Simulation summary

monoclinic Sr2Ag2In (C2/c, #15), neutral vacant Sr site (VSr), strontium-rich environment; DFT-r2SCAN; defect formation energy 2.1 eV
trigonal BaGe4O9 (P321, #150), neutral vacant Ge site (VGe), germanium-rich environment; DFT-r2SCAN; defect formation energy 8.7 eV
Heusler Ni2MnSb, neutral vacant Mn site (VMn), manganese-rich environment; DFT-r2SCAN; defect formation energy 0.5 eV
triclinic Ca5DyFeTi5Si6O30 (P1, #1), neutral vacant O site (VO), oxygen-rich environment; r²SCAN+U; defect formation energy 4.0 eV
Ga2GeO5 (Pnnm), neutral O vacancy, O-rich; DFT-HSE06; defect formation energy 3.5 eV
Cd4ZnSe5 (I-4), neutral Se vacancy, Se-rich; DFT-HSE06; defect formation energy 3.1 eV
BaSnS3 (Pnma), neutral S vacancy, S-rich; r²SCAN+rVV10; defect formation energy 2.1 eV
orthorhombic NaAuSn (Pnma, #62), neutral vacant Na site (VNa), sodium-rich environment; DFT-r2SCAN; defect formation energy 1.4 eV
tetragonal Ga4GeSb2Te (I-4, #82), neutral vacant Ga site (VGa), gallium-rich environment; r²SCAN+rVV10; defect formation energy 2.2 eV
Sc2TeO6 (P321), neutral Sc vacancy, Sc-rich; DFT-r2SCAN; defect formation energy 14.9 eV
trigonal BaCoO2 (P3121, #152), neutral vacant O site (VO), oxygen-rich environment; r²SCAN+U; defect formation energy 5.0 eV
UHfNb2C4 (P2/m), neutral C vacancy, C-rich; DFT-r2SCAN; defect formation energy 1.5 eV